First-principles data

| crystal | symmetry | method | result |
|---|---|---|---|
| Nb1 Te8 V1 W2 | Imm2, No. 44 | r²SCAN+rVV10 | mean distance from Nb to its 6 nearest neighbours 2.777 Å |
| Zr4Nb3VW4 | P2/m | DFT (r2SCAN) | mean distance from Nb to its 6 nearest neighbours 2.735 Å; mean distance from V to its 6 nearest neighbours 2.681 Å |
| La2 Nb1 S8 Ta1 | C2, No. 5 | hybrid DFT (HSE06) | mean distance from Nb to its 6 nearest neighbours 2.469 Å; mean distance from Ta to its 6 nearest neighbours 2.461 Å |
| lead metaniobate | C2/m, No. 12 | DFT (r2SCAN) | mean distance from Nb to its 6 nearest neighbours 2.026 Å |
| gallium niobate | C2/m, No. 12 | DFT (r2SCAN) | mean distance from Nb to its 6 nearest neighbours 2.019 Å |
| Mo1 Nb2 S6 | Cm, No. 8 | r²SCAN+D3(BJ) | mean distance from Nb to its 6 nearest neighbours 2.459 Å |
| As1 Nb1 P2 Ta2 | Cc, No. 9 | DFT (r2SCAN) | mean distance from Nb to its 6 nearest neighbours 2.569 Å; mean distance from Ta to its 6 nearest neighbours 2.561 Å |
| Mg2 N3 Nb1 | C2/m, No. 12 | DFT (r2SCAN) | mean distance from Nb to its 6 nearest neighbours 2.111 Å |